With HSE06 on r2SCAN geometries, we obtain for a Zn atom (bonded to 4 O at 1.96 to 2.07 Å) in amorphous form of InGaZnO4 (quenched structure 7, no defects) (remark: such values missed their lab check; a learned potential made the glass) a ⁶⁷Zn NMR quadrupolar coupling parameter C_Q of 23.8 MHz.